First-principles data

compound	symmetry	case	functional	remark	surface energy γ [J/m²]
(100) B11 AgZr surface	-	8.6-Å-thick slab	LDA	doubtful: it includes the strain energy of another functional's geometry	1.97
(0001) α-Ga2O3 surface	R-3c	4.5-Å-thick slab	PBE	doubtful: it includes the strain energy of another functional's geometry	1.15
(10-10) CrPTi surface	P-62m	5.5-Å-thick slab	r²SCAN	doubtful: it includes the strain energy of another functional's geometry	2.64
ZrTaSi4	F222	(110) surface, 4.3 Å film	PBEsol	-	2.03
(11-20) Ca2N surface	R-3m	8.9-Å-thick slab	r²SCAN	doubtful: it includes the strain energy of another functional's geometry	0.97
(001) pyrite-type OsS2 surface	-	5.6-Å-thick slab	PBEsol	-	1.60
(11-20) ordered Mg0.5Cd0.5Te surface	R3m	9.2-Å-thick slab	PBE+D4	doubtful: it includes the strain energy of another functional's geometry	0.41
(100) NRuTa surface	P4/nmm	4.5-Å-thick slab	PET-OMat-S (machine-learned potential)	-	2.54
(311) antifluorite GeMg2 surface	-	5.8-Å-thick slab	PBEsol+D3(BJ)	-	1.49
AlTaO4	Pbcn	(010) surface, 16.9 Å film	r²SCAN	-	1.46
(11-20) CNNbTa surface	R3m	6.3-Å-thick slab	PBEsol	-	3.02
(11-20) GeO3Zn ilmenite surface	-	10.1-Å-thick slab	PET-MAD-S 1.6 (machine-learned potential)	-	1.41
(11-20) CdNiSe2 surface	R3m	8.2-Å-thick slab	r²SCAN	doubtful: it includes the strain energy of another functional's geometry	0.42
(010) HgPd2Pt surface	C2/m	7.3-Å-thick slab	vdW-DF-C09	doubtful: it includes the strain energy of another functional's geometry	2.01
(100) HfO4W surface	P-1	10.0-Å-thick slab	PET-OMAD-S (machine-learned potential)	-	1.82
(11-20) CoNi2Si6 surface	P-3m1	5.7-Å-thick slab	PET-OMat-S (machine-learned potential)	-	1.44